Formula, Symmetry, Case, Functional, Remark, Result
Ca3PdZn8, C2/m, "Cd-for-Ca substitution (Cd_Ca) (16-fold site), 1 in 9", r2SCAN meta-GGA, -, lattice constant a 9.252 Å; lattice constant b 5.338 Å; lattice constant c 9.186 Å; mean distance from the doped site to its 16 nearest neighbours 3.196 Å; change in volume per atom -1.552 %
ordered NbW2.5Mo2.5, C2/m, "Re-for-W substitution (Re_W) (next to 3 Mo, 2 Nb and 3 W), 6.67% Re", GGA-PBEsol, -, density of states within about 0.4 eV of the Fermi level 0.506 states/eV per atom
K3NbSe2Te2, Fmm2, -, GGA-PBEsol, without LO-TO splitting, top optical phonon 318 cm-1
Sr2SbBr, I41/amd, -, DFT-LDA, doubtful: it includes the strain energy of another functional's geometry, energy of formation -1.61 eV/atom